Calculated properties

Within r2SCAN, YPd2Cu2Ag (Imm2) is found to have an average Bader charge of Y of 1.77 e, an average Bader charge of Pd of -0.67 e, an average Bader charge of Cu of -0.10 e and an average Bader charge of Ag of -0.23 e.